DFT results

| Compound | Symmetry | Method | Result |
|---|---|---|---|
| Co$_2$Sr$_3$Ge$_7$ | Cmmm | DFT-r2SCAN | Co 3d PDOS per atom integrated over occupied states 8.0; cobalt 3d band centre (filled states only, Fermi level at zero) -1.85 eV; Ge 4s PDOS per atom integrated over occupied states 1.6; germanium 4s band centre (filled states only, Fermi level at zero) -8.32 eV; Ge 4p PDOS per atom integrated over occupied states 2.9; germanium 4p band centre (filled states only, Fermi level at zero) -2.60 eV |
| CuRh$_2$Ni$_7$ | P$\bar{1}$ | DFT-r2SCAN | Ni 3d PDOS per atom integrated over occupied states 8.8; nickel 3d band centre (filled states only, Fermi level at zero) -2.25 eV; Rh 4d PDOS per atom integrated over occupied states 8.4; rhodium 4d band centre (filled states only, Fermi level at zero) -3.19 eV; Cu 3d PDOS per atom integrated over occupied states 9.7; copper 3d band centre (filled states only, Fermi level at zero) -3.08 eV |
| AuGaBi3 | Ima2 | r2SCAN+rVV10 | Au 5d PDOS per atom integrated over occupied states 9.6; gold 5d band centre (filled states only, Fermi level at zero) -5.17 eV; Ga 4s PDOS per atom integrated over occupied states 1.4; gallium 4s band centre (filled states only, Fermi level at zero) -6.14 eV; Ga 4p PDOS per atom integrated over occupied states 2.0; Bi 6s PDOS per atom integrated over occupied states 1.9 |
| Ba2Pd6ZnP | R-3m | DFT-r2SCAN | P 3p PDOS per atom integrated over occupied states 3.8; phosphorus 3p band centre (filled states only, Fermi level at zero) -4.18 eV |
| Ag2HP3O9 | P-1 | DFT-r2SCAN | Ag 4d PDOS per atom integrated over occupied states 9.9; centroid of the occupied Ag 4d PDOS (E$_{VBM}$ = 0) -1.20 eV; H 1s PDOS per atom integrated over occupied states 0.4; centroid of the occupied H 1s PDOS (E$_{VBM}$ = 0) -8.81 eV; P 3p PDOS per atom integrated over occupied states 1.1; centroid of the occupied P 3p PDOS (E$_{VBM}$ = 0) -6.80 eV |
| tantalum pentoxide | C2/m | DFT-r2SCAN | Ta 5d PDOS per atom integrated over occupied states 2.3; centroid of the occupied Ta 5d PDOS (E$_{VBM}$ = 0) -4.08 eV; O 2p PDOS per atom integrated over occupied states 4.9; centroid of the occupied O 2p PDOS (E$_{VBM}$ = 0) -2.78 eV |
| C$_5$H$_6$Br$_2$S$_5$ | P$\bar{1}$ | r2SCAN+rVV10 | C 2p PDOS per atom integrated over occupied states 3.2; H 1s PDOS per atom integrated over occupied states 0.6; centroid of the occupied H 1s PDOS (E$_{VBM}$ = 0) -5.52 eV; S 3p PDOS per atom integrated over occupied states 3.8; Br 4p PDOS per atom integrated over occupied states 5.3; centroid of the occupied Br 4p PDOS (E$_{VBM}$ = 0) -2.02 eV |
| CsRb4CuO2Se | P4/mmm | r2SCAN+rVV10 | Cs 5p PDOS per atom integrated over occupied states 5.9; centroid of the occupied Cs 5p PDOS (E$_{VBM}$ = 0) -9.31 eV; Rb 4p PDOS per atom integrated over occupied states 6.0; centroid of the occupied Rb 4p PDOS (E$_{VBM}$ = 0) -11.81 eV; Cu 3d PDOS per atom integrated over occupied states 9.5; centroid of the occupied Cu 3d PDOS (E$_{VBM}$ = 0) -1.88 eV |